Simulation summary

Compound; Case; Method; Remark; Difference of the Zr 3d binding energy from that of gaseous ZrF4 (the solid's counted from the Fermi level, and the gas's from the vacuum level) [eV]
m-ZrO₂(010) with TiN(001) top and bottom electrodes and 5.5 additional O atoms per nm²; "Zr atom (bonded to 7 O at 2.09 to 2.39 Å; 2.3 Å from the defect's centre; 3.1 Å into the monoclinic ZrO2(010) from the electrode's outer plane) at an O vacancy (2.0 Å into the monoclinic ZrO2(010) from the electrode's outer plane) in a stack"; LAK ΔSCF on r2SCAN geometries; "atoms' shifts narrowly missed their lab check; one small model of the interface; includes a wider rearrangement of the stack; atoms move off their sites; the defect has rebonded away from its first site; a final state screened by an electron from the metal, up to 1 eV under the poorly screened one; the oxide's binding energies are probably too high"; -8.76
Pt(111)/a-ZrO₂/Pt(111); mean line of the regular Zr atoms 3 to 5.5 Å from the metal in the amorphous ZrO2 in a stack; PBEsol ΔSCF on r2SCAN geometries; "one small model of the interface; the oxide's binding energies are probably too high"; -9.68